At the r2SCAN+rVV10 level, vacancy-compensated Ho-doped Pca2₁ ZrO₂, Ho on 6.25% of cation sites and vacancies on 1.56% of O sites (zero pressure, single Zr₃₀Ho₂O₆₃ SQS realization, uniform (no nucleation or domain walls) switching through the tetragonal phase) (remark: not checked against measurements) shows a ΔEsw (switching barrier) of 31.0 meV per formula unit, an energy of the switched state relative to the initial state, with the dopant sites unchanged of 13.9 meV per formula unit and a ferroelectric polarization Ps along c, half of the total reversal 2P_s of 48.2 μC/cm2.
According to RPBE//r2SCAN+rVV10, the etch step *NH2 + *NH → *N + NH3(g) (NH3 forming from NH2 and a neighbouring NH; once the site has reacted with 3 HBr) on bare AlN(10-10) (0.93 nm² cell) (remark: not checked against measurements; other bonds change too; the initial surface may have a lower form) has a reaction energy (to the separated products, at the best site found) of 3.26 eV.
At the PBEsol + dilute-defect thermodynamics with r2SCAN vibrations level, the silicon vacancy (V_Si) in MoSi₂ (moly disilicide) in I4/mmm (remark: the same calculation in r2SCAN missed its lab check on diffusion in compounds; may not be converged with the cell's size) shows a log10 of the equilibrium defect concentration per lattice site at 400 °C in the stoichiometric crystal of -16.8, a log10 of the equilibrium defect concentration per lattice site at 400 °C with 0.2 at.% excess Mo of -6.7 and a log10 of the equilibrium defect concentration per lattice site at 400 °C with 0.2 at.% excess Si of -24.1.
According to rev-vdW-DF2, the band of the umbrella of CH3 bonded to Si (3 modes per cell) at the reacting site after the step SiMe3(NMe2) → SiMe3* + NMe2* on bare InAs(110) surface (slab model with a cell area of 1.6 nm²) (remark: the product may have lower forms) has a harmonic vibrational frequency (intensity-weighted average) of 1215 cm-1.